Simulation summary

The point defect W_{Hf} (13-fold site) in Hf5Te4 (I4/m, no. 87) (1 in 15) was studied in r²SCAN, where its density of states N(E) averaged over approximately E_F ± 0.4 eV equals 0.489 states/eV per atom.
A neutral Y vacancy (8-fold site) in Y5Si3 (I4/mcm) (32-atom cell) was studied in r²SCAN, where its density of states N(E) averaged over approximately E_F ± 0.4 eV equals 0.847 states/eV per atom.
The point defect Sb_{Cu} in CuBa2O3 (Immm, no. 71) (1 in 5) was studied in HISS (remark: doubtful: the cell isn't fully relaxed), where its density of states N(E) averaged over approximately E_F ± 0.4 eV equals 0.094 states/eV per atom.
The neutral point defect V_{In} in In2Ag (Fm-3m, no. 225) (24-atom cell) was studied in GGA-PBEsol, where its density of states N(E) averaged over approximately E_F ± 0.4 eV equals 0.366 states/eV per atom.